Computed values

(111)-oriented TiN with one NH on every N site of the next growth layer, surface Ti atom (bonded to 3 N, and to O of the adsorbate; 0.7 Å above the adsorbate-free surface's top heavy atom) beside reacted H2O2 (split into O (on Ti) and H2O (with no bond to the surface)), coverage 1.08 per nm²
functional: r2SCAN ΔSCF on r2SCAN+rVV10 geometries
remark: its lab check passed, but had no case like this; an idealized termination; other products may be lower
ΔEB(Ti 2p3/2) relative to the substrate line: 0.65 eV
initial-state contribution to the Ti 2p3/2 core-level shift relative to the substrate peak: -0.88 eV
final-state relaxation term in BE(Ti 2p3/2) − BE(substrate Ti 2p3/2): 1.53 eV